* Ni(CO)3⁺ + PH3 dissociation channel of isolated Ni(CO)3(PH3)⁺: ωB97M-V//ωB97X-D3(BJ) (remark: not checked against measurements; far from the other functionals; the double hybrid and the other functionals disagree) 0 K dissociation energy 1.20 eV
* gas-phase dissociation 1,3,5-C6H3F3⁺ → C6H2F3⁺ (SMILES Fc1[c]c(F)cc(F)c1) + H, parent molecule: 1,3,5-trifluorobenzene: ωB97M-V//ωB97X-D3(BJ) (remark: not checked against measurements) 0 K dissociation energy 5.09 eV
* gas-phase dissociation SbH2(SiMe3)⁺ → SbH2⁺ + SiMe3: ωB97M-V//ωB97X-D3(BJ) (remark: not checked against measurements) 0 K dissociation energy 3.47 eV
* gas-phase dissociation MoO2(OEt)⁺ → MoO2 + OEt⁺ (rearranged): ωB97M-V//ωB97X-D3(BJ) (remark: not checked against measurements) 0 K dissociation energy 2.07 eV